DFT results

formula; symmetry; method; density of states within about 0.2 eV of the Fermi energy [states/eV per atom]; mean Fermi velocity ⟨v_F⟩ [10⁵ m/s]
dichromium carbide; R-3m; GGA-PBEsol; 0.831; 3.210